First-principles data

## GaAl3P2Sb2 (P-4m2)
rev-vdW-DF2 results
harmonic mean of the directional hole effective masses: 0.195 m0

## RbK2Cu3AsP (R3m)
DFT-LDA results
harmonic mean of the directional hole effective masses: 0.625 m0
VRH shear modulus G: 16.68 GPa
polycrystalline Young's modulus (Hill): 42.97 GPa
ω_max(Γ) of the simulation cell: 377.2 cm⁻¹
Poisson's ratio (Voigt–Reuss–Hill average): 0.288
polycrystalline P-wave velocity: 3.613 km/s

## AuInS2 (R-3m)
DFT-LDA results
remark: doubtful
harmonic mean of the directional hole effective masses: 0.577 m0

## LuMoN3 (Cmcm)
r2SCAN meta-GGA results
harmonic mean of the directional hole effective masses: 0.720 m0
VRH shear modulus G: 77.78 GPa
polycrystalline Young's modulus (Hill): 201.2 GPa
Poisson's ratio (Voigt–Reuss–Hill average): 0.293
polycrystalline P-wave velocity: 5.757 km/s

## RbNaGe2H6 (Pm)
TASK results
harmonic mean of the directional hole effective masses: 1.183 m0

## Rb2NaTa3O9 (P-3m1)
HISS+SOC results
remark: doubtful
harmonic mean of the directional hole effective masses: 1.328 m0

## CsRbLi4Bi2 (Pmm2)
TASK results
remark: doubtful
harmonic mean of the directional hole effective masses: 0.412 m0

## KIn2F7 (Cmmm)
r2SCAN meta-GGA results
remark: doubtful
harmonic mean of the directional hole effective masses: 4.506 m0

## Ba2AsCl (R-3m)
DFT (PBEsol) results
remark: doubtful
harmonic mean of the directional hole effective masses: 1.160 m0

## GaAlWO6 (P-31c)
BEEF-vdW results
harmonic mean of the directional hole effective masses: 1.558 m0
VRH shear modulus G: 86.30 GPa
polycrystalline Young's modulus (Hill): 222.8 GPa
c11: 351.6 GPa
c12: 135.7 GPa

## Mg2Ag2Ga2Se3S3 (P1)
r2SCAN meta-GGA results
harmonic mean of the directional hole effective masses: 0.997 m0
ω_max(Γ) of the simulation cell: 389.8 cm⁻¹
E_mix (ref. MgAgGaSe3 and MgAgGaS3, both Cm): 4.635 meV/atom

## LiSrSb (P4/nmm)
DFT (PBEsol) results
remark: doubtful
harmonic mean of the directional hole effective masses: 0.260 m0

## CsInS2 (I-4m2)
r2SCAN meta-GGA results
remark: doubtful
harmonic mean of the directional hole effective masses: 1.387 m0

## CsFeF6 (R-3m)
DFT (PBEsol) results
remark: doubtful
harmonic mean of the directional hole effective masses: 5.400 m0

## Ba2CdBi2 (Cmc2_1)
r2SCAN meta-GGA results
harmonic mean of the directional hole effective masses: 0.161 m0
VRH shear modulus G: 15.69 GPa
polycrystalline Young's modulus (Hill): 39.76 GPa
Poisson's ratio (Voigt–Reuss–Hill average): 0.267
polycrystalline P-wave velocity: 2.729 km/s

## NaIn2GaCl4 (P2/m)
DFT-LDA results
harmonic mean of the directional hole effective masses: 0.222 m0

## Cu2CdSnSSe3 (Cm)
TASK results
harmonic mean of the directional hole effective masses: 0.234 m0

## Sn3PbO6 (R3)
DFT (PBEsol) results
harmonic mean of the directional hole effective masses: 0.943 m0
VRH shear modulus G: 13.55 GPa
polycrystalline Young's modulus (Hill): 34.81 GPa
ω_max(Γ) of the simulation cell: 583.8 cm⁻¹
Poisson's ratio (Voigt–Reuss–Hill average): 0.284

## Ag3VTe4 (P-43m)
r2SCAN meta-GGA results
harmonic mean of the directional hole effective masses: 0.463 m0
VRH shear modulus G: 8.43 GPa
polycrystalline Young's modulus (Hill): 22.22 GPa
c11: 35.65 GPa
c12: 12.56 GPa

## PbMg4Te2SSe2 (Cm)
r2SCAN meta-GGA results
harmonic mean of the directional hole effective masses: 0.437 m0
ω_max(Γ) of the simulation cell: 255.9 cm⁻¹
E_mix (ref. PbMg4S3Se2 and PbMg4Te3Se2, both C2/m): 24.45 meV/atom

## magnesium selenate (Pmn2_1)
HLE17 results
harmonic mean of the directional hole effective masses: 2.999 m0

## LaAlSe2 (P2_1/m)
r2SCAN meta-GGA results
harmonic mean of the directional hole effective masses: 0.440 m0

## AgGaSiSe4 (I-4)
MS1 results
harmonic mean of the directional hole effective masses: 0.943 m0

## MgCd5S2Te4 (P3m1)
r²SCAN+D3(BJ)-ATM results
harmonic mean of the directional hole effective masses: 0.322 m0

## NaBa2CsCl6 (R3)
SCAN results
remark: doubtful
harmonic mean of the directional hole effective masses: 5.053 m0

## InAl4Sb5 (I-4)
DFT-LDA results
harmonic mean of the directional hole effective masses: 0.150 m0

## MgCd4Se5 (R3m)
vdW-DF-cx results
harmonic mean of the directional hole effective masses: 0.214 m0

## SrGeO2 (Pmmn)
DFT (PBEsol) results
harmonic mean of the directional hole effective masses: 3.300 m0
VRH shear modulus G: 14.11 GPa
polycrystalline Young's modulus (Hill): 37.84 GPa
Poisson's ratio (Voigt–Reuss–Hill average): 0.341
polycrystalline P-wave velocity: 3.725 km/s

## In2WO6 (P-31m)
LAK results
harmonic mean of the directional hole effective masses: 1.152 m0

## MgZnSi2SbP3 (P1)
N12 results
harmonic mean of the directional hole effective masses: 0.290 m0
E_mix (ref. MgZnSi2P4 and MgZnSi2Sb4, both I-4): 38.26 meV/atom

## BaAu2O2 (I4_1/amd)
r2SCAN meta-GGA results
harmonic mean of the directional hole effective masses: 0.472 m0

## NaCaP (P4/nmm)
r2SCAN meta-GGA results
remark: doubtful
harmonic mean of the directional hole effective masses: 0.465 m0